Calculated properties

gas-phase ligand-exchange reaction RuHCl(CO)₃ + BH₃ → RuH₂(CO)₃ + BH₂Cl by collision-limit rate theory on r2SCAN-D4//ωB97X-D3(BJ) (remark: not checked against measurements; no saddle was found, and the real rate may be far lower; the pair may be trapped as a complex) -> upper bound on log10(k∞/cm³ molecule⁻¹ s⁻¹) at 100 °C -9.2, upper bound on log10(k∞/cm³ molecule⁻¹ s⁻¹) at 200 °C -9.2, upper bound on log10(k∞/cm³ molecule⁻¹ s⁻¹) at 300 °C -9.1, upper bound on log10(k∞/cm³ molecule⁻¹ s⁻¹) at 400 °C -9.1
HfO₂(-111) (monoclinic, hydroxylated, terminal OH 2.3/nm², bridging OH 2.3/nm²), band of the rock of CH3 bonded to C (mixed with the twist of CH2 bonded to Al and C; wag of CH2 bonded to Al and C; the lower in wavenumber of 2 such; 4 modes per cell) at the reacting site after the step O-H* + AlEt3 → O-AlEt2* + C2H6, 1.3 nm² cell by r2SCAN+rVV10 (remark: the product may have lower forms) -> contribution of the assigned motion to the band 55 %
cubic lanthanum sesquioxide [No. 206], Pt in an interstitial position, in the growth that favours it most, with chemical potentials relative to the elements of 0 eV for Pt by r2SCAN with HSE06 band edges (remark: a lower state may be missing; the defect may not keep this charge in a larger cell; an unsure finite-size correction; not checked against measurements) -> defect formation energy of the +5 charge state for EF at the valence band edge -3.86 eV
Ti(NMe2)4 adsorbed on GaN(0001), with NH2 on three in four of the top Ga atoms and NH3 on the rest, coverage 0.95 per nm², intact by r2SCAN+rVV10 (remark: the slab has an unscreened polarization field) -> min. nonbonded d(H···H), adsorbate-surface 2.17 Å, largest Δd(Ti-N) on adsorption 0.025 Å